First-principles data

Compound	Symmetry	Functional	Absolute local spin moment on Cu including SOC [μ_B]
Cu₅O₁₈Te₃Zn₄	#15	r2SCAN+U	0.71